First-principles data

[r²SCAN] Ge diffusion along the Rh(111)/O-terminated α-quartz SiO2(0001) coincidence interface, domain-matched at 13:4 surface unit cells, 13.9° twist, SiO2 carrying strains of -1.5% and -1.5% (remark: this method missed its lab check; an idealized interface): Ge_Rh–V_Rh pair migration barrier along [-101] = 1.97 eV, Ge_Rh–V_Rh pair migration barrier along [1-21] = 1.97 eV
[r²SCAN] Ge diffusion along the Σ11 [1-10] symmetric tilt boundary with a (113) boundary plane in fcc Rh (remark: this method missed its lab check): Ge_Rh–V_Rh pair migration barrier along [1-10] = 1.08 eV, Ge_Rh–V_Rh pair migration barrier along [33-2] = 1.57 eV, Ge interstitial/interstitialcy migration energy, [1-10] direction = 2.03 eV, Ge interstitial/interstitialcy migration energy, [33-2] direction = 2.03 eV